AlN, N-Si pair (N_i–Si_Al), charge +1, spin 1/2, about Cs symmetry, nucleus: N with 1 N at 1.35 Å and 3 Al at 1.88 to 1.96 Å, 1.35 Å from the atom with the most spin / DFT-HSE06 / principal ¹⁴N hyperfine value (smallest in size) -9.27 MHz / principal ¹⁴N hyperfine value (middle in size) -10.2 MHz / principal ¹⁴N hyperfine value (largest in size) 45.2 MHz / core-polarization part of the isotropic ¹⁴N hyperfine coupling -17.5 MHz